First-principles data

compound  space group  theory  B_0 [GPa]
Pd4AgAl5  P4/mmm  PBEsol  155
rhombohedral TaW3Mo3Al  R3  PET-OMAD-S (machine-learned potential)  246